DFT results

Calculations on the dissociation of SiBr₂* into SiBr* and Br* on the Si-terminated NbSi₂(101̄2) surface precovered with 15.6 Si atoms/nm² (1.53 nm² cell) with r2SCAN+rVV10//rev-vdW-DF2 (remark: not checked against measurements; the surface itself rearranges; an adsorbed state may be short-lived; the layer rearranges into a lower form than its reference; the layer has a lower arrangement that the search missed; the layer is metastable) yield a reaction energy relative to isolated adsorbed species, without coadsorbate interactions of -0.45 eV. Calculations on an interstitial O defect in the near-interface region of an amorphous HfO₂/monolayer MoS₂ stack (0.0 Å into the monolayer MoS2 from interface 2, bonded to 1 Hf + 1 S at charge 0, bonded to 1 Hf + 1 S at charge -2) with HSE06+D3(BJ) (remark: one site in one model) yield a net spin polarization N↑ − N↓ in charge state -1 of 1 μB, a d(O–S), shortest bond of the O atom, q = -1 of 1.557 Å, a partial charge of the oxygen atom from intrinsic atomic orbitals, charge state -1 of -0.82 e and a largest atomic Hirshfeld spin population, on Mo, charge state -1 of 0.22 μB. With r2SCAN+rVV10, we obtain for the band of the antisymmetric C-H stretch of CH3 bonded to Si (the lower in wavenumber of 2 such; 5 modes per cell) at the reacting site after the step SiMe3(NMe2) → SiMe3* + NMe2* on clean hexagonal La₂O₃(0001) (1.2 nm² cell) (remark: the product may have lower forms) a d_avg of the bonds involved in the stretching mode of 1.096 Å and a bond-parallel Cartesian force constant k_∥ between the two bonded atoms of 29.6 eV/Å². Calculations on Ag incorporated on the In sublattice (Ag_In) in c-In₂O₃ (in its lowest form at each charge) with r2SCAN (remark: the supercell may bias an open shell's anisotropy; not checked against measurements) yield a lowest principal value of the defect elastic dipole, q = +1, Fermi energy at the valence-band maximum (expansion positive) of -4.1 eV, an elastic dipole tensor, middle principal component, q = +1, E_F at VBM, positive if the defect expands the lattice of -1.1 eV and a maximum eigenvalue of the elastic dipole tensor P_ij for q = +1 and E_F = E_VBM (positive = expansive) of 0.4 eV.